Computed values

tetragonal Pd₉Ni₂Te (P4/mmm, #123), Pd-site Pt (Pt(Pd)) (site 2 of 4), 1 out of 18
functional: DFT (LDA)
remark: doubtful: it includes the strain energy of another functional's geometry
ΔE_sub: -0.1 eV

orthorhombic antimony oxysulfide (Sb₂OS₂) (Cmc2₁, #36), (110)-oriented surface, 14.8 Å slab
functional: DFT-r2SCAN
electron affinity χ: 4.0 eV

tetragonal Nb₄Co₅Sb₅ (I4̄, #82), neutral Co antisite on the Sb site (Co(Sb)) (9-fold site), 28-atom host supercell
functional: r²SCAN+rVV10
net spin magnetization integrated over the cell: 4 μB
highest spin magnetic moment among all atomic sites: 2.237 μB

tetragonal CdHg₄S₂Se₃(100) slab (I4̄m2, #119), 4.3 Å slab
functional: DFT-PBEsol
computed band gap Eg: 1.2 eV

trigonal ordered AlP₀.₇₅As₀.₂₅ (P3m1, #156)
functional: DFT-PBEsol
frequency of the lowest Γ-point optical mode (negative values denote imaginary frequencies): 64.99 cm^-1
average ε∞: 8.686
mean long-wavelength refractive index: 2.947

tetragonal BaIr₄Ge₆(001) slab (I4̄2m, #121), 13.4 Å slab
functional: HSE12
computed band gap Eg: 0.0 eV

monoclinic Ta₂S₃ (P2₁/m, #11)
functional: PET-OMAD-S (machine-learned potential)
VRH shear modulus G: 51.45 GPa
Young's modulus E in the Hill approximation: 132.9 GPa
Poisson's ratio (Voigt–Reuss–Hill average): 0.292
polycrystalline P-wave velocity: 4.436 km s⁻¹
transverse acoustic velocity vT in polycrystalline form: 2.406 km s⁻¹
θD^el: 310.1 K

hexagonal TiMo₂TaS₈ (P6̄m2, #187), neutral Ta antisite on the Mo site (Ta(Mo)), 36-atom simulation cell, with respect to the elemental phases
functional: DFT-HSE06
remark: doubtful: it includes the strain energy of another functional's geometry
defect formation enthalpy ΔHf: -0.9 eV

rhombohedral Pt₃Pd₅ (R3̄m, #166), neutral Pd-site vacancy (V(Pd)) (site 1 of 3), 32-atom simulation cell, Pt-rich chemical potentials
functional: DFT-HSE06
remark: doubtful: it includes the strain energy of another functional's geometry
defect formation enthalpy ΔHf: 0.8 eV

rhombohedral Ni₂CuAl₄(112̄0) slab (R3̄m, #166), 8.1 Å slab
functional: DFT-HSE06
computed band gap Eg: 0.0 eV

monoclinic Mg₂Cd₂S₃Se(010) slab (Cm, #8), 4.1 Å slab
functional: sX-LDA
computed minimum direct band gap: 3.356 eV

monoclinic BaCaIr₂O₈ (C2, #5)
functional: DFT-r2SCAN
remark: doubtful: the cell's symmetry or starting geometry may have kept it from a lower structure
cell parameter a: 7.276 angstrom
lattice parameter b: 9.126 angstrom
β (conventional cell): 115.0 degrees

SrAl4O7 (C2/c)
functional: r²SCAN+rVV10
ΔEf: -3.4 eV per atom

monoclinic ordered SiS₀.₅Se₁.₅ (Cm, #8), Se-site Sb (Sb(Se)) (site 3 of 3), 1 out of 18
functional: DSH
computed largest Eg near the Fermi energy: 2.529 eV
computed energy gap between occupied and unoccupied states: 2.529 eV
net spin magnetization integrated over the cell: 1 μB
highest spin magnetic moment among all atomic sites: 0.557 μB

tetragonal FeCoPd₄(110) slab (P4/mmm, #123), 7.6 Å slab
functional: DFT-r2SCAN
average nearest-neighbor distance: 2.556 angstrom
film thickness measured between the outermost atomic centers: 5.848 angstrom
minimum interatomic distance: 2.510 angstrom

hexagonal LaNiSb(112̄0) slab (P6₃/mmc, #194), 4.4 Å slab
functional: DFT-HSE06
computed band gap Eg: 0.7 eV

trigonal Hf₈Al₄CN₃ (P3̄m1, #164), neutral N-site vacancy (V(N)) (site 1 of 2), 48-atom simulation cell, with respect to the elemental phases
functional: DFT-r2SCAN
defect formation enthalpy ΔHf: 4.8 eV

monoclinic Hf₄ZnN₂ (P2₁/m, #11), neutral interstitial N (Nᵢ), 28-atom host supercell
functional: MS-PBEl
electronic DOS in a window of about ±0.4 eV centered on the Fermi energy: 0.288 states/eV per atom

monoclinic magnesium pyrovanadate (Mg₂V₂O₇) (C2/m, #12), O-site F (F(O)) (4-fold site), 1 out of 21
functional: PBEsol+DMFT
max. long-lived d moment (PM state): 0.960 μB
highest instantaneous on-site magnetic moment of the d electrons: 1.589 μB

monoclinic Y₃Cu₄Si₂(110) slab (C2/m, #12), 7.6 Å slab
functional: DFT-r2SCAN
electronic DOS in a window of about ±0.2 eV centered on the Fermi energy: 0.584 states/eV per atom

triclinic ordered Zn₀.₅Cd₀.₅As₄ (P1̄, #2)
functional: MACE-MPA-0 (machine-learned potential)
VRH shear modulus G: 17.49 GPa
Young's modulus E in the Hill approximation: 46.82 GPa
frequency of the highest optical mode at Γ in the computed cell: 237.0 cm^-1
Poisson's ratio (Voigt–Reuss–Hill average): 0.339
polycrystalline P-wave velocity: 3.622 km s⁻¹
transverse acoustic velocity vT in polycrystalline form: 1.790 km s⁻¹

Ag6Ga4Al2Se5S7 (P1)
functional: DFT-r2SCAN
computed band gap Eg: 1.6 eV

Zr3Sn (Pm-3m), As substituting for Sn, 1 in 8
functional: MACE-MPA-0 (machine-learned potential)
ΔE_sub: -0.1 eV

hexagonal SrAl (P6₃/mmc, #194)
functional: MS-PBEl
computed band gap Eg: 0.0 eV

tetragonal Ta₅Sb₄ (I4/m, #87), neutral Ta antisite on the Sb site (Ta(Sb)), 27-atom simulation cell, Sb-rich chemical potentials
functional: DFT-r2SCAN
defect formation enthalpy ΔHf: 2.8 eV

tetragonal SrRh₂P₂ (I4/mmm, #139)
functional: DFT-HSE06
electronic DOS in a window of about ±0.4 eV centered on the Fermi energy: 0.453 states/eV per atom

monoclinic digallium tetraiodide (GaI₂) (C2, #5), (100)-oriented surface, 16.5 Å slab
functional: HSE12s
ionization potential: 7.0 eV

heazlewoodite-type nickel subselenide(101̄0) slab, 6.9 Å slab
functional: MS1
electronic DOS in a window of about ±0.2 eV centered on the Fermi energy: 0.695 states/eV per atom

wurtzite magnesium selenide
functional: mBJ
computed largest Eg near the Fermi energy: 4.071 eV
computed energy gap between occupied and unoccupied states: 4.071 eV
experiment: MgSe (zincblende, F-43m): band gap 4.0 eV

tetragonal PtNi₈ (I4/mmm, #139)
functional: PET-OMat-S (machine-learned potential)
mean atomic volume: 11 A^3/atom

tetragonal Mg₂LaPt₂ (P4/mmm, #123), neutral Pt antisite on the La site (Pt(La)), 30-atom host supercell
functional: DFT-r2SCAN
average outward relaxation of the first-neighbor shell around the defect: -0.011 angstrom
largest displacement of a host atom: 0.148 angstrom

rhombohedral KMo₆S₈ (R3̄, #148), neutral interstitial O atom (Oᵢ), 30-atom simulation cell, with respect to the elemental phases
functional: r²SCAN+D3(BJ)
defect formation enthalpy ΔHf: -0.5 eV